Relaxed structures from a DFT study of Fe on Ge's site at the 90° Shockley partial in Ge (Fd-3m)

They can include metastable forms and reference structures, such as a clean host or a free molecule. Learned potentials proposed many of the starting structures, and made any amorphous part.

The defect in the dipole's cell (FeGe575, net moment 2 μB), relaxed in r2SCAN:
576
Lattice="19.6782 -19.7375 0.0104 21.9969 19.7375 -0.0297 0 0 16.0607" pbc="T T T"
Ge 20.499 -16.855 0.008
Ge 22.781 -16.017 0.01
Ge 15.724 -13.575 0.006
Ge 22.692 -13.558 0.008
Ge 18.044 -12.742 0.01
Ge 24.971 -12.691 0.007
Ge 11.005 -10.303 0.013
Ge 18.018 -10.274 0.008
Ge 24.947 -10.248 0.006
Ge 20.341 -9.452 0.008
Ge 20.376 -6.989 0.011
Ge 27.274 -6.99 0.003
Ge 15.732 -6.161 0.003
Ge 22.701 -6.163 0.009
Ge 29.581 -6.195 0.028
Ge 8.613 -6.145 0.006
Ge 29.627 -3.752 0.046
Ge 15.837 -3.689 0.005
Ge 22.81 -3.702 0.013
Ge 3.827 -2.878 0.014
Ge 18.211 -2.879 0.007
Ge 25.142 -2.877 0.007
Ge 18.529 -0.426 0.013
Ge 1.121 0.415 0.018
Ge 20.867 0.416 -0.003
Ge 28.179 2.825 -0.013
Ge 35.499 2.805 -0.013
Ge 7.671 2.92 -0.006
Ge 21.155 2.869 0.006
Ge 14.358 3.021 0.017
Ge 30.595 3.572 0.038
Ge 23.502 3.7 0.007
Ge 37.807 3.695 -0.016
Ge 16.661 3.766 0.005
Ge 30.643 6.078 0.014
Ge 16.721 6.203 0.004
Ge 23.611 6.162 0.002
Ge 32.99 6.925 -0.013
Ge 19.027 7.006 -0.001
Ge 25.953 6.972 0.004
Ge 25.983 9.442 -0.003
Ge 19.048 9.454 -0.004
Ge 14.45 10.271 0.006
Ge 21.351 10.281 -0.01
Ge 28.316 10.256 0.005
Ge 14.422 12.713 0.03
Ge 21.314 12.739 -0.017
Ge 28.291 12.736 -0.009
Ge 23.619 13.564 -0.017
Ge 23.52 16.024 -0.023
Ge 31.931 -2.974 0.141
Ge 3.489 -0.414 0.074
Ge 7.948 0.451 0.069
Ge 13.927 0.642 0.277
Ge 32.474 -0.641 0.766
Ge 11.605 0.65 1.305
Ge 34.793 -0.634 1.739
Ge 11.042 3.003 1.842
Ge 12.199 -6.084 1.942
Ge 12.235 -3.577 1.875
Ge 39.335 0.413 1.948
Ge 8.714 7.068 1.939
Ge 17.034 -16.858 2.008
Ge 19.33 -16.018 2.015
Ge 19.228 -13.56 2.013
Ge 26.122 -13.526 1.999
Ge 14.499 -12.8 2.014
Ge 21.532 -12.733 2.013
Ge 14.5 -10.301 2.008
Ge 21.5 -10.275 2.012
Ge 28.376 -10.248 1.985
Ge 16.839 -9.465 2.018
Ge 30.69 -9.498 2.005
Ge 9.838 -9.439 2.023
Ge 23.804 -9.439 2.015
Ge 30.686 -7.081 2.014
Ge 16.876 -6.984 2.023
Ge 23.834 -6.987 2.016
Ge 9.844 -6.928 2.01
Ge 19.221 -6.17 2.021
Ge 26.143 -6.169 2.01
Ge 5.033 -3.69 2.028
Ge 19.33 -3.702 2.027
Ge 26.236 -3.716 2.018
Ge 35.226 -3.024 2.003
Ge 21.68 -2.875 2.018
Ge 7.355 -2.827 2.04
Ge 14.681 -2.816 1.99
Ge 21.955 -0.419 2.012
Ge 28.777 -0.449 2.005
Ge 17.497 0.423 2.044
Ge 24.318 0.412 1.976
Ge 4.26 2.887 2.01
Ge 17.721 2.881 2.017
Ge 24.648 2.864 2.012
Ge 34.161 3.521 1.992
Ge 20.043 3.704 2.016
Ge 27.037 3.657 2.016
Ge 6.505 3.769 1.978
Ge 13.271 3.899 1.998
Ge 34.154 6.045 1.989
Ge 27.121 6.135 2.01
Ge 20.147 6.161 2.007
Ge 13.297 6.306 2.009
Ge 29.486 6.92 2.038
Ge 15.606 7.04 2.007
Ge 22.467 6.993 2.008
Ge 29.506 9.425 2.012
Ge 15.608 9.471 2.011
Ge 22.5 9.455 2.002
Ge 17.904 10.279 2.002
Ge 24.822 10.279 2.001
Ge 17.864 12.722 1.995
Ge 24.795 12.746 1.995
Ge 20.15 13.557 1.989
Ge 27.116 13.578 1.998
Ge 20.047 16.008 1.976
Ge 22.326 16.848 1.979
Ge 21.995 19.308 1.977
Ge 32.972 -6.284 2.091
Ge 32.962 -3.862 2.143
Ge 28.546 -2.914 2.051
Ge 15.181 -0.383 2.087
Ge 4.664 0.435 2.081
Ge 31.696 2.759 2.112
Ge 7.08 -0.355 2.193
Ge 31.065 0.359 2.45
Ge 11.743 -0.355 3.61
Ge 35.788 0.356 3.811
Ge 11.132 -2.765 3.91
Ge 38.187 -0.439 3.922
Ge 9.884 3.854 3.862
Ge 9.871 6.277 3.923
Ge 20.506 -16.851 4.022
Ge 22.786 -16.011 4.027
Ge 15.726 -13.584 4.015
Ge 22.686 -13.56 4.021
Ge 18.046 -12.75 4.02
Ge 24.974 -12.728 4.016
Ge 11.006 -10.305 4.025
Ge 18.021 -10.283 4.02
Ge 24.937 -10.284 4.017
Ge 20.343 -9.46 4.021
Ge 27.23 -9.466 4
Ge 13.335 -9.43 4.007
Ge 20.377 -6.997 4.022
Ge 27.234 -7.039 4.014
Ge 13.353 -6.924 3.985
Ge 29.543 -6.308 4.015
Ge 22.697 -6.166 4.023
Ge 8.682 -6.056 4.028
Ge 15.715 -6.13 4.028
Ge 29.569 -3.902 4.031
Ge 36.343 -3.778 4.031
Ge 22.803 -3.709 4.023
Ge 15.792 -3.648 4.038
Ge 8.67 -3.533 4.021
Ge 3.798 -2.887 4.023
Ge 18.187 -2.863 4.036
Ge 25.124 -2.884 4.021
Ge 3.464 -0.423 4.024
Ge 25.346 -0.427 4.013
Ge 1.133 0.422 3.991
Ge 27.66 0.38 3.987
Ge 35.487 2.823 3.969
Ge 14.294 2.911 3.984
Ge 21.163 2.871 4.025
Ge 7.617 3.017 4.013
Ge 16.607 3.713 4.019
Ge 23.51 3.701 4.02
Ge 37.807 3.685 3.98
Ge 16.698 6.168 4.016
Ge 23.62 6.168 4.014
Ge 32.996 6.922 4.008
Ge 19.01 6.981 4.013
Ge 25.964 6.984 4.013
Ge 12.159 7.069 4.016
Ge 19.037 9.432 4.006
Ge 12.154 9.487 4.022
Ge 26 9.463 4.008
Ge 14.468 10.24 4.033
Ge 21.34 10.27 4.008
Ge 28.34 10.292 4.013
Ge 21.305 12.728 3.999
Ge 28.338 12.79 4.003
Ge 16.724 13.518 4.015
Ge 23.607 13.554 3.998
Ge 23.501 16.012 3.989
Ge 18.906 16.846 3.988
Ge 18.5 -0.409 4.098
Ge 14.039 0.447 4.068
Ge 20.87 0.416 4.055
Ge 28.16 2.814 4.053
Ge 30.603 3.58 4.147
Ge 30.641 6.083 4.08
Ge 14.455 12.66 4.06
Ge 31.799 -3.007 4.16
Ge 8.045 0.628 4.298
Ge 31.223 -0.662 4.72
Ge 10.356 0.64 5.342
Ge 28.922 -0.648 5.79
Ge 34.913 -0.454 5.918
Ge 39.359 0.412 5.928
Ge 10.919 2.982 5.871
Ge 17.017 -16.863 6.023
Ge 19.318 -16.028 6.03
Ge 19.222 -13.567 6.031
Ge 26.119 -13.511 6.039
Ge 14.553 -12.742 6.024
Ge 21.526 -12.742 6.031
Ge 14.528 -10.263 6.012
Ge 21.491 -10.285 6.032
Ge 28.383 -10.259 6.002
Ge 23.795 -9.457 6.025
Ge 30.684 -9.463 6.035
Ge 9.837 -9.445 6.035
Ge 16.861 -9.446 6.026
Ge 16.893 -6.976 6.025
Ge 23.817 -7.01 6.03
Ge 30.681 -7.043 6.043
Ge 9.844 -6.938 6.032
Ge 19.236 -6.166 6.029
Ge 26.122 -6.205 6.023
Ge 12.193 -6.091 6.01
Ge 26.184 -3.769 6.032
Ge 5.013 -3.708 6.022
Ge 19.346 -3.703 6.032
Ge 12.223 -3.587 5.986
Ge 28.487 -3.028 6.016
Ge 21.695 -2.873 6.034
Ge 35.175 -2.926 6.009
Ge 7.315 -2.822 6.017
Ge 24.329 0.42 6.046
Ge 4.263 2.899 6.025
Ge 17.705 2.877 6.034
Ge 24.638 2.873 6.036
Ge 13.23 3.743 6
Ge 20.038 3.697 6.03
Ge 27.011 3.682 6.04
Ge 34.315 3.664 6.016
Ge 6.514 3.792 6.041
Ge 34.231 6.14 6.009
Ge 13.266 6.189 6.008
Ge 20.143 6.159 6.024
Ge 27.111 6.153 6.03
Ge 8.729 7.046 5.957
Ge 15.574 6.986 6.026
Ge 22.467 6.984 6.022
Ge 15.597 9.425 6.036
Ge 22.498 9.447 6.016
Ge 29.498 9.448 6.031
Ge 17.898 10.243 6.015
Ge 24.819 10.268 6.016
Ge 17.875 12.684 6.006
Ge 24.787 12.735 6.007
Ge 20.152 13.554 6.005
Ge 27.106 13.562 6.007
Ge 20.064 16.012 5.998
Ge 22.343 16.852 6
Ge 22.041 19.319 5.972
Ge 32.982 -6.275 6.068
Ge 32.959 -3.856 6.109
Ge 14.637 -2.814 6.072
Ge 6.795 -0.384 6.125
Ge 21.993 -0.421 6.052
Ge 4.488 0.431 6.061
Ge 17.327 0.43 6.109
Ge 31.992 2.799 6.125
Ge 29.466 6.956 6.058
Ge 14.899 -0.345 6.21
Ge 32.639 0.388 6.371
Ge 10.225 -0.388 7.621
Ge 10.851 -2.802 7.917
Ge 27.979 0.332 7.904
Ge 36.049 0.38 7.898
Ge 9.886 3.843 7.912
Ge 20.498 -16.855 8.042
Ge 22.78 -16.017 8.042
Ge 15.735 -13.564 8.038
Ge 22.692 -13.559 8.039
Ge 18.053 -12.736 8.041
Ge 24.971 -12.692 8.038
Ge 11.009 -10.297 8.044
Ge 18.023 -10.268 8.04
Ge 24.947 -10.249 8.036
Ge 13.346 -9.455 8.023
Ge 20.345 -9.448 8.04
Ge 27.248 -9.431 8.01
Ge 13.38 -6.965 8.001
Ge 20.379 -6.984 8.043
Ge 27.272 -6.991 8.029
Ge 15.735 -6.158 8.035
Ge 22.704 -6.16 8.041
Ge 29.579 -6.192 8.045
Ge 8.612 -6.144 8.037
Ge 36.332 -3.8 7.989
Ge 8.527 -3.666 8.026
Ge 15.84 -3.687 8.038
Ge 22.813 -3.698 8.046
Ge 3.828 -2.876 8.047
Ge 18.215 -2.876 8.042
Ge 25.145 -2.874 8.039
Ge 25.547 -0.432 7.987
Ge 38.347 -0.436 7.967
Ge 20.88 0.416 8.047
Ge 28.219 2.803 8.003
Ge 35.527 2.818 8.023
Ge 7.669 2.92 8.024
Ge 21.158 2.869 8.042
Ge 14.357 3.02 8.049
Ge 23.506 3.698 8.045
Ge 37.827 3.706 8.017
Ge 16.659 3.767 8.038
Ge 30.657 6.074 8.046
Ge 16.72 6.203 8.038
Ge 23.611 6.161 8.036
Ge 9.862 6.266 7.967
Ge 33 6.933 8.015
Ge 12.161 7.04 8.01
Ge 19.027 7.006 8.031
Ge 25.953 6.971 8.039
Ge 25.982 9.442 8.029
Ge 12.157 9.463 8.018
Ge 19.048 9.453 8.029
Ge 14.461 10.248 8.043
Ge 21.351 10.283 8.023
Ge 28.315 10.261 8.038
Ge 21.315 12.74 8.016
Ge 28.289 12.74 8.022
Ge 16.726 13.503 8
Ge 23.619 13.566 8.016
Ge 23.522 16.027 8.012
Ge 18.9 16.834 7.999
Ge 29.62 -3.748 8.057
Ge 31.936 -2.997 8.143
Ge 3.487 -0.413 8.11
Ge 18.538 -0.423 8.054
Ge 1.119 0.415 8.059
Ge 7.944 0.45 8.099
Ge 30.635 3.56 8.076
Ge 14.441 12.678 8.063
Ge 13.924 0.642 8.309
Ge 32.501 -0.646 8.61
Ge 11.602 0.65 9.336
Ge 34.79 -0.642 9.705
Ge 12.235 -3.577 9.906
Ge 11.04 3.003 9.873
Ge 17.037 -16.857 10.048
Ge 19.23 -13.558 10.047
Ge 26.122 -13.523 10.03
Ge 14.505 -12.796 10.044
Ge 21.534 -12.731 10.045
Ge 14.503 -10.298 10.039
Ge 21.503 -10.273 10.044
Ge 28.376 -10.243 10.015
Ge 16.842 -9.462 10.05
Ge 30.687 -9.486 10.034
Ge 23.807 -9.436 10.045
Ge 30.681 -7.063 10.044
Ge 23.839 -6.985 10.047
Ge 9.845 -6.928 10.04
Ge 26.149 -6.164 10.038
Ge 12.199 -6.083 9.973
Ge 26.246 -3.712 10.047
Ge 35.224 -3.028 10.009
Ge 14.68 -2.816 10.021
Ge 28.911 -0.464 10.027
Ge 22.009 -0.419 10.05
Ge 24.401 0.4 10.018
Ge 39.344 0.414 10.014
Ge 4.261 2.889 10.043
Ge 17.72 2.882 10.05
Ge 24.671 2.858 10.039
Ge 34.175 3.528 10.019
Ge 27.065 3.636 10.038
Ge 20.043 3.705 10.048
Ge 6.505 3.771 10.01
Ge 13.27 3.899 10.029
Ge 27.132 6.12 10.034
Ge 34.162 6.052 10.017
Ge 20.146 6.162 10.04
Ge 13.297 6.306 10.041
Ge 15.606 7.037 10.045
Ge 22.466 6.994 10.039
Ge 8.714 7.071 9.97
Ge 29.508 9.424 10.04
Ge 22.499 9.456 10.034
Ge 17.904 10.28 10.034
Ge 24.821 10.28 10.033
Ge 17.864 12.722 10.027
Ge 24.795 12.747 10.027
Ge 20.15 13.557 10.024
Ge 27.115 13.58 10.03
Ge 20.048 16.008 10.012
Ge 22.327 16.849 10.017
Ge 22 19.31 10.03
Ge 19.333 -16.016 10.051
Ge 9.839 -9.439 10.053
Ge 16.88 -6.981 10.054
Ge 32.977 -6.298 10.103
Ge 19.226 -6.167 10.053
Ge 5.032 -3.688 10.061
Ge 19.339 -3.698 10.06
Ge 21.693 -2.872 10.055
Ge 28.556 -2.906 10.07
Ge 7.354 -2.826 10.072
Ge 15.179 -0.383 10.119
Ge 4.664 0.436 10.116
Ge 17.494 0.424 10.077
Ge 31.744 2.708 10.138
Ge 29.492 6.919 10.063
Ge 15.61 9.466 10.052
Ge 32.964 -3.879 10.15
Ge 7.079 -0.354 10.226
Ge 31.253 0.248 10.451
Ge 11.741 -0.355 11.64
Ge 35.69 0.327 11.845
Ge 11.131 -2.765 11.941
Ge 9.884 3.856 11.894
Ge 15.718 -13.592 12.048
Ge 24.98 -12.717 12.048
Ge 24.948 -10.269 12.048
Ge 13.335 -9.431 12.037
Ge 27.243 -9.442 12.03
Ge 27.256 -7.005 12.044
Ge 13.353 -6.924 12.016
Ge 29.566 -6.246 12.047
Ge 38.13 -0.442 11.961
Ge 1.139 0.425 12.035
Ge 35.467 2.806 12.004
Ge 14.293 2.91 12.013
Ge 7.618 3.019 12.044
Ge 23.519 3.697 12.042
Ge 37.793 3.674 12.015
Ge 23.623 6.165 12.04
Ge 9.87 6.281 11.953
Ge 32.998 6.921 12.035
Ge 19.009 6.984 12.044
Ge 25.969 6.978 12.036
Ge 12.158 7.074 12.045
Ge 19.036 9.435 12.038
Ge 26.002 9.458 12.034
Ge 21.339 10.27 12.04
Ge 28.342 10.291 12.041
Ge 21.304 12.728 12.032
Ge 28.338 12.789 12.032
Ge 16.717 13.522 12.043
Ge 23.607 13.554 12.031
Ge 23.5 16.011 12.023
Ge 18.893 16.848 12.016
Ge 20.51 -16.848 12.057
Ge 22.789 -16.005 12.06
Ge 22.692 -13.552 12.053
Ge 18.041 -12.754 12.052
Ge 11.008 -10.305 12.055
Ge 18.02 -10.285 12.052
Ge 20.343 -9.459 12.052
Ge 20.383 -6.995 12.054
Ge 22.706 -6.161 12.055
Ge 8.683 -6.057 12.059
Ge 15.716 -6.131 12.059
Ge 29.633 -3.817 12.06
Ge 36.328 -3.775 12.052
Ge 22.823 -3.703 12.057
Ge 15.793 -3.648 12.068
Ge 8.67 -3.534 12.052
Ge 3.797 -2.887 12.057
Ge 18.189 -2.863 12.066
Ge 25.153 -2.878 12.06
Ge 31.862 -2.859 12.089
Ge 3.468 -0.423 12.063
Ge 18.507 -0.409 12.123
Ge 25.459 -0.429 12.063
Ge 14.036 0.447 12.097
Ge 20.882 0.416 12.074
Ge 27.828 0.352 12.059
Ge 28.191 2.808 12.082
Ge 21.169 2.871 12.051
Ge 16.606 3.713 12.052
Ge 30.651 6.074 12.096
Ge 16.698 6.168 12.05
Ge 12.15 9.495 12.05
Ge 14.462 10.251 12.067
Ge 14.442 12.678 12.093
Ge 30.616 3.567 12.15
Ge 8.048 0.63 12.328
Fe 31.118 -0.614 12.722
Ge 10.358 0.642 13.372
Ge 34.725 -0.5 13.938
Ge 10.921 2.984 13.902
Ge 14.518 -10.277 14.043
Ge 28.383 -10.251 14.032
Ge 12.192 -6.093 14.04
Ge 12.222 -3.588 14.016
Ge 35.166 -2.935 14.04
Ge 7.317 -2.822 14.047
Ge 29.045 -0.575 14.018
Ge 39.327 0.405 13.955
Ge 34.269 3.62 14.045
Ge 13.231 3.744 14.03
Ge 34.205 6.111 14.04
Ge 13.266 6.191 14.037
Ge 22.469 6.983 14.049
Ge 8.73 7.052 13.987
Ge 22.499 9.446 14.044
Ge 17.895 10.248 14.046
Ge 24.821 10.265 14.043
Ge 17.867 12.69 14.037
Ge 24.789 12.732 14.035
Ge 20.146 13.556 14.036
Ge 27.107 13.56 14.037
Ge 20.051 16.013 14.026
Ge 22.333 16.851 14.03
Ge 22.022 19.318 14.003
Ge 17.008 -16.868 14.054
Ge 19.312 -16.03 14.061
Ge 19.22 -13.569 14.062
Ge 26.121 -13.507 14.07
Ge 14.533 -12.763 14.054
Ge 21.526 -12.74 14.062
Ge 21.495 -10.281 14.062
Ge 16.853 -9.456 14.056
Ge 30.681 -9.454 14.063
Ge 9.837 -9.448 14.064
Ge 23.801 -9.448 14.056
Ge 16.889 -6.983 14.054
Ge 23.831 -6.998 14.062
Ge 30.672 -7.029 14.073
Ge 9.844 -6.941 14.062
Ge 19.233 -6.17 14.058
Ge 26.14 -6.183 14.058
Ge 32.956 -6.229 14.088
Ge 32.921 -3.783 14.108
Ge 5.015 -3.71 14.053
Ge 19.347 -3.707 14.059
Ge 26.229 -3.742 14.07
Ge 28.542 -2.969 14.068
Ge 21.697 -2.874 14.06
Ge 14.635 -2.815 14.1
Ge 21.999 -0.422 14.069
Ge 4.497 0.433 14.092
Ge 17.325 0.429 14.131
Ge 24.339 0.418 14.052
Ge 31.924 2.748 14.15
Ge 4.267 2.901 14.056
Ge 17.707 2.874 14.061
Ge 24.64 2.872 14.06
Ge 20.039 3.697 14.054
Ge 27.012 3.683 14.057
Ge 6.518 3.795 14.072
Ge 20.144 6.159 14.051
Ge 27.111 6.152 14.055
Ge 15.572 6.993 14.057
Ge 29.468 6.951 14.076
Ge 15.592 9.435 14.069
Ge 29.499 9.443 14.056
Ge 6.801 -0.383 14.156
Ge 14.897 -0.346 14.236
Ge 32.366 0.282 14.522
Ge 10.228 -0.388 15.651
Ge 10.852 -2.802 15.947
Ge 35.944 0.358 15.899
Ge 9.888 3.844 15.942
Ge 27.249 -9.43 16.043
Ge 13.378 -6.968 16.03
Ge 36.316 -3.799 16.03
Ge 25.477 -0.429 16.033
Ge 38.279 -0.441 15.976
Ge 27.87 0.367 15.97
Ge 9.863 6.267 15.996
Ge 12.162 7.041 16.038
Ge 12.155 9.465 16.044
Ge 16.717 13.507 16.034
Ge 18.885 16.836 16.027
Ge 13.342 -9.459 16.053
Ge 8.529 -3.667 16.056
